Computed values

1. adsorbate-free RuO2(110), etch step CCl4(g) → CCl3 (on 1 Ru) + Cl (on 1 Ru), where the CCl3 is held only through its Cl, with no bond from its C to the surface (CCl4 breaking its C-Cl bond), surface unit cell of 1.18 nm²: RPBE//r2SCAN+rVV10 (remark: not checked against measurements; a far lower form of the product probably exists; its electronic state is in doubt; r2SCAN+rVV10's magnetism here may be an artefact) transition-state energy relative to the final state, ETS − EFS 0.07 eV